Calculated properties

## GaAlP<sub>2</sub> in P3m1, biaxially strained by -1.2% in the (11-20) plane
PBEsol results
remark: doubtful
conduction-band effective mass: 0.29 m0

## MnI<sub>2</sub> in C2/m
LDA results
remark: doubtful
conduction-band effective mass: 1.29 m0

## Al<sub>2</sub>AsSb in C222
PBEsol results
conduction-band effective mass: 0.21 m0

## CsPbBrCl2 in P4/mmm, -1% biaxial strain in the (100) plane
LDA results
conduction-band effective mass: 0.16 m0

## Sn<sub>2</sub>GeSiO<sub>8</sub> in Cmmm
LDA results
conduction-band effective mass: 0.23 m0

## CdGa<sub>2</sub>O<sub>4</sub> in Cc
PBEsol results
conduction-band effective mass: 0.20 m0

## Cd<sub>2</sub>Zn<sub>2</sub>S<sub>3</sub>Se in P3m1
TASK results
conduction-band effective mass: 0.22 m0

## LiSrGaP<sub>2</sub> in I-4m2
PBEsol results
conduction-band effective mass: 0.31 m0

## In2GaYN4 in Pm, at 1.5 GPa
GLLB-SC results
conduction-band effective mass: 0.16 m0

## AgLiTaNbO<sub>6</sub> in R3, lattice parameters set to NaLiTaNbO<sub>6</sub> values
PBE results
conduction-band effective mass: 1.79 m0

## Mg2SnSiN4 in I-4, +1.6% uniaxial strain along [001], other dimensions held
LDA results
conduction-band effective mass: 0.25 m0

## Sn<sub>3</sub>SiO<sub>8</sub> in R-3, +3% strain along [11-20], no Poisson relaxation
r²SCAN results
conduction-band effective mass: 0.19 m0